Computed values

crystal	symmetry	case	method	remark	result	expt.
HfZrO4	Pc	+1.6% uniaxial strain along [010]	PBEsol	-	hole mass (harmonic mean over directions) 2.073 m_e; energy relative to the unstrained cell 2.617 meV/atom; uniaxial stress, positive in tension 4.865 GPa	-
In4YN5	C2/m, No. 12	-	PBEsol	-	hole mass (harmonic mean over directions) 0.481 m_e; shear modulus (Hill average) 96.67 GPa; Young's modulus (Hill average) 244.5 GPa; Poisson's ratio (Hill average) 0.265; longitudinal speed of sound in a polycrystal 6.163 km/s	-
ordered PbS0.5Te0.5	Pmm2, No. 25	biaxially strained by -1.5% in the (100) plane	PBEsol	doubtful: the gap is so narrow that the bands may be inverted	hole mass (harmonic mean over directions) 0.082 m_e	-
NbPb2AlO6	Pmm2, No. 25	-	PBE	-	hole mass (harmonic mean over directions) 0.514 m_e	-
Ga3AlB2N6	Cm	-	rSCAN	-	hole mass (harmonic mean over directions) 0.658 m_e	-
ordered AgTa0.5Nb0.5O3	P4/m, No. 83	-	PBEsol	-	hole mass (harmonic mean over directions) 0.695 m_e	-
InAl2N3	Cmc21	+2% biaxial strain in the (001) plane	r2SCAN	-	hole mass (harmonic mean over directions) 0.617 m_e; energy relative to the unstrained cell 11.17 meV/atom; mean in-plane stress, positive in tension 7.501 GPa	-
Sr3Si2Sb4	C2/c, No. 15	-	PBEsol	-	hole mass (harmonic mean over directions) 0.276 m_e; shear modulus (Hill average) 22.05 GPa; Young's modulus (Hill average) 54.95 GPa; Poisson's ratio (Hill average) 0.246; longitudinal speed of sound in a polycrystal 3.728 km/s	-
lanarkite-type lead oxymolybdate	-	uniaxial [010] strain of -1%	LDA	-	hole mass (harmonic mean over directions) 1.792 m_e; energy relative to the unstrained cell 0.281 meV/atom; uniaxial stress, positive in tension -0.530 GPa	-
PbGePAs	R3m, No. 160	-	rev-vdW-DF2	doubtful: the gap is so narrow that the bands may be inverted	hole mass (harmonic mean over directions) 0.394 m_e	-
lonsdaleite (carbon)	-	-	LDA	-	hole mass (harmonic mean over directions) 0.465 m_e	C (diamond, Fd-3m): hole mass 0.75 m_e (300 K, density-of-states)
ordered ZnS0.6Se0.2Te0.2	C222, No. 21	-	PBEsol	-	hole mass (harmonic mean over directions) 0.350 m_e; energy relative to the Imm2 order -1.661 meV/atom	-
AuP2SbSe6	C2, No. 5	cell parameters taken from AgP2SbSe6	LDA	-	hole mass (harmonic mean over directions) 0.566 m_e	-
magnesium monoxide (MgO)	-	uniaxial [110] strain of -1.5%	GLLB-SC	-	hole mass (harmonic mean over directions) 0.990 m_e	-
zirconium(IV) bromide (ZrBr4)	P2/c, No. 13	biaxially strained by -1.5% in the (001) plane	rev-vdW-DF2	doubtful	hole mass (harmonic mean over directions) 1.129 m_e	-
ordered Hf0.25Zr0.5Ti0.25O2	R-3m, No. 166	-	PBEsol	-	hole mass (harmonic mean over directions) 0.732 m_e	-
YScN2	P4/mmm, No. 123	-	r2SCAN	-	hole mass (harmonic mean over directions) 0.364 m_e	-
BiCuSCl2	Cmcm, No. 63	uniaxial [100] strain of -2%	LDA	doubtful	hole mass (harmonic mean over directions) 0.983 m_e	-
YAl3O6	C2/m	-	PBE	doubtful	hole mass (harmonic mean over directions) 1.874 m_e	-
PtZrS4	P2/m, No. 10	uniaxial [010] strain of -1.5%	LDA	doubtful	hole mass (harmonic mean over directions) 0.513 m_e	-
Al2InSc3N6	P4mm, No. 99	-	rSCAN	doubtful	hole mass (harmonic mean over directions) 0.583 m_e	-
InLuSi2O7	C2, No. 5	-	PBE	-	hole mass (harmonic mean over directions) 2.738 m_e	-
LaNaOS	P4/nmm	-	LDA	-	hole mass (harmonic mean over directions) 0.743 m_e	-
ScIn3O6	R32	R32 order with 50% unlike pairs	TPSS	doubtful	hole mass (harmonic mean over directions) 2.020 m_e	-
AlIn2Cu3O6	C2/m, No. 12	-	AM05	doubtful	hole mass (harmonic mean over directions) 3.734 m_e	-
Al2InGaO6	P-6m2	at 6 GPa	LDA	doubtful	hole mass (harmonic mean over directions) 1.671 m_e	-
K2NiF4-type ZrSr2O4	-	at 4 gigapascals	rVV10	-	hole mass (harmonic mean over directions) 1.473 m_e	-
Zn2MgO3	P3m1, No. 156	at 4 gigapascals	rev-vdW-DF2	-	hole mass (harmonic mean over directions) 0.629 m_e	-
CSi3O8	R3m, No. 160	-	LDA	-	hole mass (harmonic mean over directions) 1.405 m_e	-
SnZrPb2O6	Amm2, No. 38	-	PBEsol	-	hole mass (harmonic mean over directions) 0.635 m_e	-
In2B3N5	C2, No. 5	-	PBEsol	-	hole mass (harmonic mean over directions) 0.929 m_e	-
ordered Ba0.5Sr0.5TiO3	Fm-3m, No. 225	biaxially strained by +0.5% in the (001) plane	PBEsol	doubtful	hole mass (harmonic mean over directions) 1.139 m_e	-